DFT results

Formula  Space group  Case  Functional  Remark  Result
polar orthorhombic HfO2  No. 29  complex of an Al substitutional on Hf and a N substitutional on O (AlHf–NO), charge +3, spin 1/2, on the O site with 3 Hf at a mean 2.10 Å, about C1 symmetry, nucleus: O with 1 N at 1.32 Å and 2 Hf at 2.16 to 2.52 Å, 1.32 Å from the atom with the most spin  r²SCAN on HSE06 geometries  the electron may be partly the host's own  ¹⁷O NQCC -11.5 MHz; spin-up minus spin-down electron count in the atom's Voronoi cell 0.225 electrons
HfZrO4  No. 7  Cr substitutional on Hf (CrHf), polar orthorhombic phase, Hf and Zr in alternate (001) planes, charge +1, spin 1/2, about C1 symmetry, nucleus: O with 1 Cr at 1.83 Å, 1 Hf at 2.09 Å and 1 Zr at 2.24 Å, 1.83 Å from the atom with the most spin  r²SCAN on HSE06 geometries  may be spin-contaminated  ¹⁷O NQCC -3.60 MHz; spin-up minus spin-down electron count in the atom's Voronoi cell 0.003 electrons
corundum (Al2O3)  -  complex of a Cl substitutional on O and a Ga substitutional on Al (ClO–GaAl), charge 0, spin 1/2, about C1 symmetry, nucleus: O with 3 Al at 1.83 to 1.93 Å and 1 Ga at 1.98 Å, 1.98 Å from the atom with the most spin  PBEsol on HSE06 geometries  this charge is never the stable one; the sign means little, as η is near 1  ¹⁷O NQCC 1.60 MHz
β-Ga2O3  No. 12  complex of a Li substitutional on Ga and a missing O atom (LiGa–VO), charge -1, spin 1/2, on the O site with 3 Ga at a mean 1.91 Å and the Ga site with 6 O at a mean 2.00 Å, about C1 symmetry, nucleus: O with 3 Ga at 1.85 to 1.94 Å, 1.85 Å from the atom with the most spin  r²SCAN on HSE06 geometries  this charge is never the stable one  ¹⁷O NQCC 6.65 MHz; spin-up minus spin-down electron count in the atom's Voronoi cell 0.061 electrons
monoclinic ZrO2  P21/c  Ga on Zr's site, charge 0, spin 1/2, about C1 symmetry, nucleus: O with 1 Ga at 2.16 Å and 2 Zr at 2.28 to 2.29 Å, with the most spin  r²SCAN on HSE06 geometries  a lower, rearranged state exists  ¹⁷O NQCC -13.0 MHz; spin-up minus spin-down electron count in the atom's Voronoi cell 0.808 electrons